DFT results

crystal & space group & case & method & net spin moment of the cell [μB] & largest spin moment on one atom [μB] \\
\hline
Al$_2$CaO$_4$ & P2$_1$/m & Al-site Pt (PtAl) (site 2 of 2), x_Pt = 12.5% & EV93 & 0.999 & 0.593 \\
MgZn5O6 & P2 & Cu substituting for Zn (site 1 of 3), 1 in 10 & LAK & 1 & 0.693 \\